First-principles data

* Bi$_2$Sb$_4$TeSe$_8$, two-dimensional crystal: PET-OMAD-S (machine-learned potential) mixing energy relative to isostructural Bi$_2$Sb$_4$Te$_9$ and Bi$_2$Sb$_4$Se$_9$ sheets 14.15 meV/atom